First-principles data

compound  symmetry  case  functional  remark  result  experiment
KB5C  P4mm  (100)-oriented surface  r2SCAN meta-GGA  -  specific surface energy 2.5 J/m^2  -
defect chalcopyrite HgAl2Te4  -  -  r2SCAN+rVV10  -  compression modulus 34 GPa  -
AlGe2  I41/amd  -  r2SCAN meta-GGA  -  rigidity modulus 24 GPa; Young's modulus 65 GPa  -
Hf4AuH3  P-4m2  -  r2SCAN meta-GGA  -  E_f -0.4 eV atom⁻¹  -
Cr2Ti2O7  P-1  -  r2SCAN+U, with HSE06's ε∞  -  maximum zone-center phonon frequency with LO-TO splitting 873 cm⁻¹  -
Fe2Pd  Fd-3m  -  r2SCAN meta-GGA  -  E_f 0.0 eV atom⁻¹  -
ordered Ga0.5Al0.5N  R3m  fluorine-for-nitrogen substitution  the study of a defect (r2SCAN, against HSE06's band edges)  -  ΔHf of the defect at EF = E_VBM + Eg/2 in its most favorable growth limit 2.27 eV  -
SiSe2  C2/c  -  the study of doping limits (r2SCAN+rVV10, against HSE06's band edges)  -  p-type doping limit relative to the valence band maximum -1.00 eV; n-type dopability limit below the conduction-band minimum (CBM) -0.56 eV  -
Cs2TiO3  Cmcm  -  r2SCAN+rVV10  -  average volume per atom 23 Å³/atom  -
V3Ni10Ga  C2/m  -  r2SCAN meta-GGA  -  mass density 8.69 g cm⁻³; energy relative to competing phases 31 meV atom⁻¹; atomization energy per atom 4.75 eV atom⁻¹; total density of states (TDOS) at EF 0.57 per eV per atom  -
ordered SnSe0.5S0.5  Pmc2_1  -  r2SCAN+rVV10  -  theoretical band gap Eg 0.7 eV  -
RbSc2ThTe2  P4/mmm  -  r2SCAN meta-GGA  -  E_f -0.9 eV atom⁻¹  -
CsAgTeS3  P2_1/c  -  r2SCAN+rVV10  -  rigidity modulus 11 GPa; Young's modulus 29 GPa  -
K18Ni10Sn11O40  P1  -  r2SCAN+U  the magnetic order is undecided  magnetization M 0.3 μB/atom  -
PtAg2  P-3m1  -  r2SCAN meta-GGA  -  compression modulus 154 GPa  -
Y7NiPd2  Cmc2_1  -  BEEF-vdW  the magnetic order is undecided  magnetization M 0.2 μB/atom  -
CoPt2  C2/m  -  r2SCAN meta-GGA  -  mass density 17.59 g cm⁻³; energy relative to competing phases 60 meV atom⁻¹; atomization energy per atom 5.46 eV atom⁻¹; total density of states (TDOS) at EF 0.75 per eV per atom  -
NbPtSn  F-43m  -  r2SCAN meta-GGA  -  mass density 10.93 g cm⁻³; energy relative to competing phases 160 meV atom⁻¹; atomization energy per atom 5.55 eV atom⁻¹; total density of states (TDOS) at EF 0.91 per eV per atom  -
TiWS  P4/nmm  without spin polarization  vdW-DF3-opt2  -  mass density 9.30 g cm⁻³; total density of states (TDOS) at EF 0.45 per eV per atom  -
Al2SnS4  Pnna  -  r2SCAN+rVV10, with faces that a learned potential relaxed and DFT didn't  -  energy of formation of a 5 nm nanocrystal based on surface slabs optimised with an ML potential instead of DFT -0.946 eV atom⁻¹  -
Na2Ni3Ge5  Ibam  (121)-oriented surface, without spin polarization  r2SCAN+rVV10  -  specific surface energy 0.9 J/m^2  -
In2GaN3  Cmc21  -  r2SCAN meta-GGA  -  theoretical direct band gap 0.65 eV  -
Sr2ZrGe4O12  P4/nbm  -  r2SCAN meta-GGA  -  rigidity modulus 61 GPa; Young's modulus 158 GPa  -
epsilon1-Cu3Ge  -  -  HSE06 hybrid DFT  -  E_f 0.0 eV atom⁻¹  -
Re3C2  P-6m2  -  r2SCAN meta-GGA  -  average volume per atom 11 Å³/atom  -
KTiO2  R-3m  (10-11)-oriented surface  r2SCAN meta-GGA  -  specific surface energy 0.6 J/m^2  -
Pr3Sm2Ge3  P63/mcm  -  DFT (PBEsol)  -  average volume per atom 27 Å³/atom  -
SrCa2SnTe4  Pmm2  -  HSE06 hybrid DFT  -  theoretical direct band gap 1.12 eV; theoretical Eg (with SOC) 1.03 eV  -
ScAl7P8  P3m1  -  r2SCAN+rVV10  -  magnetization M 0.0 μB/atom  -
LiF  -  -  r2SCAN meta-GGA  -  rigidity modulus 58 GPa; Young's modulus 139 GPa  shear modulus 48 GPa (cubic, 293 K, polycrystal average from single-crystal data), Young's modulus 112 GPa
Sc15CmO24  R-3  -  r2SCAN meta-GGA  -  average volume per atom 12 Å³/atom  -
Sc3SbS6  C2/m  -  r2SCAN meta-GGA  -  E_f -1.7 eV atom⁻¹  -